According to DFT (r2SCAN), calcium nickel oxide (CaNi2O4) in Cmcm has a shear modulus of 82 GPa and a Young's modulus of 215 GPa.
At the r2SCAN+U level, nickel vanadium oxide (NiV9O15) in P-1 shows a shear modulus of 89 GPa and a Young's modulus of 236 GPa.
According to DFT (r2SCAN), zirconium sulfide (Zr21S8) in I4/m has a shear modulus of 57 GPa and a Young's modulus of 149 GPa.
According to r2SCAN+U, Na2CuP2O7 in C2/c has a shear modulus of 27 GPa and a Young's modulus of 69 GPa.